At the DFT (PBEsol) level, tetragonal Ag2 Cu1 Te4 V1 (space group P-42m) shows an orientationally averaged effective hole mass (harmonic average) of 0.492 m_e and an optical transition energy (median) of 2.630 eV.
At the MS-B86bl level, monoclinic O1 S1 Sb2 Se1 (space group C2/m) shows an orientationally averaged effective hole mass (harmonic average) of 0.836 m_e.
According to DFT (r2SCAN), monoclinic Al1 Mg3 O8 Sc1 Si1 (space group Cm) (remark: doubtful) has an orientationally averaged effective hole mass (harmonic average) of 2.490 m_e.
According to hybrid DFT (HSE06), rhombohedral Bi1 Cs1 I6 In1 Rb1 (space group R3) has an orientationally averaged effective hole mass (harmonic average) of 0.159 m_e.